Simulation summary

r²SCAN run on Gd3AlO6 (Cmc21, #36) finished: largest spin moment on one atom = 6.751 μB
r²SCAN run on Mg3Ag2Ga9(1 0 0) slab (C2/m, #12), 12.0-Å-thick slab finished: mean distance to the nearest neighbour = 2.660 Å, distance between the film's outermost nuclei = 10.76 Å, shortest distance between two atoms = 2.486 Å
r²SCAN run on Co8PdS8 (I4/mmm, #139), Sn incorporated on the Co sublattice (SnCo), on 1 of 16 sublattice sites finished: density of states within about 0.4 eV of the Fermi level = 0.624 states/eV per atom
r²SCAN run on Ta2CN (Cmc21), (110) surface, 12.4 Å film finished: work function = 2.95 eV
HSE run on Hf2WAlGa2 (C2/m, #12) finished: formation energy = -0.39 eV per atom
HSE run on Ni4ZnO5 (C2/m, #12), neutral vacant O site (VO) (next to 4 Ni and 2 Zn), 30-atom supercell, referenced to the pure elements (remark: not the ground state; doubtful: it includes the strain energy of another functional's geometry) finished: formation energy = 4.94 eV
HSE run on VRuTe3 (R-3, #148) finished: magnetic moment = 0.42 μB per atom
SevenNet-0 (machine-learned potential) run on ordered In0.6Al0.1Ga0.3P (C2, #5) finished: longitudinal speed of sound in a polycrystal = 4.842 km/s, transverse speed of sound in a polycrystal = 2.571 km/s, elastic Debye temperature = 296.6 K